Crystal; Symmetry; Case; Theory; Remark; Formation energy [eV per atom]; lab value
Ga4 Pd4 Sr1 Zr1; P4mm; -; DFT (PBEsol); doubtful: it includes the strain energy of another functional's geometry; -0.63; -
ordered In0.6Al0.4N; R3m; -; PET-OMAD-S (machine-learned potential); -; -0.50; -
C3 Hf1 Si3 Sn1; Cm; -; DFT (PBEsol); -; 0.17; -
Mo1 S2 Se2 Sn1; P2/m; -; PET-MAD-S 1.6 (machine-learned potential); doubtful: it includes the strain energy of another functional's geometry; -0.45; -
Al2 B3 N8 Sc3; Pmm2; -; PET-MAD-S 1.6 (machine-learned potential); doubtful: it includes the strain energy of another functional's geometry; -0.87; -
Nb1 O8 Ta1 Y2; P2; -; MACE-MPA-0+D3(BJ) (machine-learned potential); -; -3.40; -
Ge1 Sb2 Te4; R3m; -; rev-vdW-DF2; doubtful: it includes the strain energy of another functional's geometry; -0.11; Ge1 Sb2 Te4 (phase not stated): formation enthalpy -92 kJ/mol
NaBiS2; I41/amd; -; DFT (PBE); -; -0.74; -
Cl8 Pd1 Pt1; Imm2; -; PET-MAD-S 1.6 (machine-learned potential); -; -0.46; -
YScInN3; P-3m1; P-3m1 order with 0% unlike pairs; PET-OMAD-S (machine-learned potential); -; -1.24; -
Ge3 N8 Si2 Sn1; Pm; -; DFT (PBEsol); doubtful; -0.43; -
C1 N1 Nb1 Ti1; R3m; -; DFT (r2SCAN); doubtful: it includes the strain energy of another functional's geometry; -1.19; -
tetragonal WSi2; -; -; DFT (PBE); -; -0.34; formation enthalpy -22.4 kcal/mol (tetragonal)
Sn4C3Ge; P3m1; -; MACE-MPA-0 (machine-learned potential); doubtful: it includes the strain energy of another functional's geometry; 0.69; -
Mo1 O9 W2; Cmmm; -; DFT (r2SCAN); doubtful: it includes the strain energy of another functional's geometry; -2.18; -
O1 Sn1; Cmc21; -; DFT (r2SCAN); doubtful: it includes the strain energy of another functional's geometry; -1.27; O1 Sn1 (romarchite, P4/nmm): formation enthalpy -285.8 kJ/mol, or -1.481 eV/atom
Ga1 O3 Sc1; R3c; -; DFT (PBE); -; -2.61; -
Pb1 S2 V1; P63/mmc; -; AM05; -; -0.80; -
Ag3 F6 Li2; C2/m; -; SevenNet-0 (machine-learned potential); -; -1.67; -
Al1 In2 P1 Sb2; P3m1; -; PBEsol+D3(BJ); -; -0.02; -
Ni2 W3; P4/mmm; -; DFT-LDA; doubtful: it includes the strain energy of another functional's geometry; 0.12; -
S1 Sb1 Sc1 Te2; -; freestanding sheet; DFT (PBE); -; -0.82; -
delafossite AuAlO2; R-3m; -; DFT-LDA; -; -2.24; -
Ag1 Sn1; P-6m2; -; MACE-MPA-0 (machine-learned potential); -; 0.07; -
Co1 Cu2 Pd3 Sn6; P-3m1; -; DFT (PBEsol); -; -0.31; -
Li1 Na1 O6 Ta2; R32; -; DFT (r2SCAN); -; -2.89; -
Al1 Ga3 N2 Sb2; Cm; -; SevenNet-l3i5 (machine-learned potential); doubtful: it includes the strain energy of another functional's geometry; 0.03; -
C1 Cr1 Si1 Ti1; R3m; -; PET-OMat-S (machine-learned potential); -; -0.41; -
ordered Sn0.4Ge0.6S; C2/m; -; vdW-DF; -; -0.54; -
Pd3AuInSn; P3m1; -; DFT (PBE); -; -0.43; -
Al8P2As3Sb3; P3m1; -; DFT (PBE); -; -0.34; -
C5 N1 Ti6; P-3m1; -; DFT (r2SCAN); -; -1.22; -